ZrTaC2 (R-3m, rhombohedral), wavelength: 633, thickness: 10 / PBEsol, for the best-conducting or the mean polarisation (remark: above a zero of ε1 at 1.78 eV that is too damped to count) / lowest plasmon energy (best-conducting or mean polarization) 17.01 eV